- wurtzite aluminum nitride (space group #186), iridium incorporated on the aluminum sublattice (Ir(Al)), defect conc. 1E20/cm3, q = -1, 3 unpaired e⁻, directional avg., excl. free-carrier scattering: PBEsol (partly with r2SCAN force constants) + T-matrix and Boltzmann transport (remark: the same calculation in r2SCAN missed its lab check on dopants that give free carriers; the defect's scattering is probably a little low; leaves out scattering by the defect's spin or reorientation) 200 K lattice thermal conductivity 121 W/m-K, 400 K lattice thermal conductivity 86.2 W/m-K, 600 K lattice thermal conductivity 65.3 W/m-K
- dissociation of adsorbed C2H4 into 2 adsorbed CH2 on Si-terminated HfSi(210) (b < c < a setting): optB88-vdW//rev-vdW-DF2 (remark: not checked against measurements) reaction energy for separately adsorbed reactants and products -0.31 eV
- pristine rutile SnO2(110), ligand transfer O* + SiF4 → O-SiF3* + F*, which hands F to a top Sn atom (originally bonded to 5 O), surface unit cell of 1.29 nm²: RPBE//r2SCAN+rVV10 (remark: not checked against measurements; sensitive to the slab's thickness) energy barrier from the adsorbed state 0.00 eV, transition-state energy relative to the separated reactants 0.24 eV, reverse reaction barrier 0.98 eV, Ea,overall (largest rise from any state to a later one) 0.25 eV
- gaseous Ga(Me)3, derived from the crystal (space group C2/c, 8 formula units per primitive cell): rev-vdW-DF2 lowest vibrational frequency in the harmonic approximation 14 cm^-1
- ZnInGaO4 (space group R3m), Na on In's site, ordered model, neutral, 1e20 defects/cm³: HSE06 (partly with r2SCAN force constants) + T-matrix and Boltzmann transport (remark: the same calculation in r2SCAN missed its lab check; the real, disordered material conducts heat much less well) avg. phonon-defect scattering rate (ΔIFC only, f = 0.5 THz) 0.11 ns⁻¹, avg. phonon-defect scattering rate (ΔIFC only, f = 1 THz) 2.1 ns⁻¹, avg. phonon-defect scattering rate (ΔIFC only, f = 1.5 THz) 15 ns⁻¹, avg. phonon-defect scattering rate (ΔIFC only, f = 2 THz) 88 ns⁻¹, avg. phonon-defect scattering rate (ΔIFC only, f = 3 THz) 93 ns⁻¹, avg. phonon-defect scattering rate (ΔIFC only, f = 4 THz) 130 ns⁻¹
- gas-phase reaction Ru(C2H5)Cp(CO)2 + Si(NH2)4 → Ru(C2H5)(NH2)(CO)2 + Si(NH2)3(cyclo[CHCHCHCHCH]), second reactant: a molecular model of an amino group; surface modeled: silicon nitride: PW6B95-D3(BJ)//ωB97X-D3(BJ) (remark: not checked against measurements; another of the model's groups binds in the highest saddle, which may lie too low) enthalpy change at 298 K from the separated reactants to the singlet activated complex of step 1 of 2 107.6 kJ/mol
- α-alumina (space group #167), gallium-carbon pair (Ga(Al)–C(O)), charge +3, spin 1/2, about C1 symmetry, nucleus: O with 1 C at 1.42 Å and 3 Al at 1.95 to 2.08 Å, 1.42 Å from the atom with the most spin: DD-PBE0 on HSE06 geometries ¹⁷O isotropic hyperfine coupling constant -10.7 MHz, ¹⁷O anisotropic hfi parameter (A∥ − a)/2 -14.1 MHz, eQV_zz/h at the ¹⁷O nucleus -7.88 MHz, integrated spin magnetization in the atom's Voronoi volume 0.072 electrons
- gaseous AuMe2, name: dimethylgold: binary-encounter-Bethe (BEB) theory on G0W0 levels//ωB97X-D3(BJ) (remark: not checked against measurements) total ionization cross section at an incident electron energy of 70 eV 13.8 Å², total ionization cross section at an incident electron energy of 100 eV 13.4 Å², total ionization cross section at an incident electron energy of 200 eV 10.7 Å², total ionization cross section at an incident electron energy of 500 eV 6.33 Å², total ionization cross section at an incident electron energy of 1000 eV 3.85 Å²
- In-Ga-Zn oxide (amorphous, 1:3:2 metal atomic ratio), O atom (neighbours Zn at 1.94 Å (which has 4 O), Zn at 2.01 Å (4 O), Zn at 2.06 Å (4 O), In at 2.17 Å (6 O)), sample 8, generated by quenching, no defect introduced, smeared by 1 eV, energy axis anchored to the peak position measured for ZnO: LAK with a full core hole on r2SCAN geometries (remark: not checked against measurements; a learned potential made the glass) oxygen K-edge photoabsorption cross section at peak 1 of 2 1.09 Mb, O K-edge XAS peak cross-section (peak 2 of 2) 0.90 Mb
- Ar at the Σ13 (431)[-111] STGB in bcc Mo, one solute per 1.01 nm² of boundary area: r²SCAN (remark: not checked against measurements) E_seg^FS (substitutional site in bulk Mo → most stable site on either fracture surface, negative = bound) -8.58 eV
- gaseous Ru(Me-amd)2(CO)2, name: dicarbonylbis(N,N'-dimethylacetamidinato)ruthenium: binary-encounter-Bethe (BEB) theory on G0W0 levels//ωB97X-D3(BJ) (remark: not checked against measurements) total ionization cross section at an incident electron energy of 8 eV 0.295 Å², total ionization cross section at an incident electron energy of 10 eV 1.71 Å², total ionization cross section at an incident electron energy of 12 eV 3.87 Å², total ionization cross section at an incident electron energy of 15 eV 7.87 Å², total ionization cross section at an incident electron energy of 20 eV 17.4 Å², total ionization cross section at an incident electron energy of 30 eV 31.2 Å²
- single Pt adatom on Pt(111) with the in-plane lattice expanded by 3% in both directions: PBEsol nearest-neighbor Pt distance at the lowest-energy site 2.50 Å, height above the topmost atom of the clean surface at the most stable adsorption site 1.64 Å, Bader charge at the preferred adsorption site -0.06 e, Hirshfeld spin moment (absolute value) of the adsorbed atom at its global-minimum adsorption site 0.00 μB, hcp-hollow energy minus fcc-hollow energy 0.309 eV
- a-In-Zn-O (cation ratio In:Zn = 1:5), Zn atom (bonded to 5 O; to 4 O without the defect; 2.41 Å from the defect) at interstitial H (charge -1; as a hydroxyl; nearest metals Zn at 2.4 Å, Zn at 2.4 Å, Zn at 2.7 Å, Zn at 2.7 Å and Zn at 3.0 Å): r²SCAN (remark: not checked against measurements; a learned potential made the glass; it may ionize in a larger cell; metals trap two of the electrons, and in HSE06 such forms are almost never as stable as charge +1; includes a lasting rearrangement of the glass; without the cell's charged background, about 0.2 eV higher per unit of positive charge; with the core hole its sign may differ) initial-state Zn 1s core-level binding energy shift relative to the Zn average in the defect-free film -0.20 eV, initial-state Zn 1s core-level shift (CLS) from the same atom's binding energy in the pristine structure 0.05 eV
- short-circuited Al(111)/wurtzite Al0.67Sc0.33N(0001)/Al(111) capacitor, 8 cation planes thick, ordered alloy with zigzag chains of the rarer cation, fcc Al strained to fit the film, abrupt single-domain model, polarized from bottom to top, with one N vacancy in the layer of cation plane 6 from the bottom, one per 55 Å², neutral cell, planes counted from the interface that the polarization points away from: r2SCAN+rVV10 (remark: not checked against measurements; an electrode reconstructed) DOS at the Fermi level in cation layer 1 0.043 per eV per cation, DOS at the Fermi level in cation layer 2 0.0052 per eV per cation, DOS at the Fermi level in cation layer 3 0.0011 per eV per cation, DOS at the Fermi level in cation layer 4 0.00061 per eV per cation, DOS at the Fermi level in cation layer 5 0.00090 per eV per cation, DOS at the Fermi level in cation layer 6 0.0036 per eV per cation
- tetragonal P42/nmc HfO2 with Mg substituting 6.25% of the cation sites and charge-compensating vacancies on 3.12% of the O sites, film constrained in plane to the (111) net of the polar phase, biaxially strained by -2%, own lowest-energy orientation, alloy modeled by one Hf30Mg2O62 SQS: HSE06 on r2SCAN+rVV10 geometries (remark: not checked against measurements; the tetragonal cell is distorted, and is tetragonal only on average) highest occupied energy level vs. that of the ferroelectric Pca2_1 film, aligned on the anions -0.16 eV, conduction-band offset relative to the polar Pca21 film (anion-aligned) 0.44 eV
- ZnSe (space group F-43m), As on Se's site at the Se core of the 30° Shockley partial, Burgers vector 1/6⟨112⟩, line along ⟨110⟩, glide plane (111), lowest core structure found, one defect per 16.0 Å of line: r²SCAN nearest-neighbor distance of As in bulk, q = -1 2.36 Å, Löwdin atomic charge on As in the bulk (q = -1) -1.46 e